DFT results

Task: estimate the r2SCAN+rVV10 result for a Pca2_1 ZrO₂ (111) slab in vacuum (5 cation layers) (polar c axis, -1.5% in-plane biaxial strain, 1 OH⁻ on the P+ face and 1 H⁺ on the P− face per 44 Å²) (remark: not checked against measurements).
Answer: polar displacement at the film center normalized to the bulk value (along the bulk polar direction) 102 %, magnitude of the in-plane cation–anion polar displacement at the film center 0.241 Å and polar cation shift u⊥ w.r.t. anions (film center, toward the + face) 0.189 Å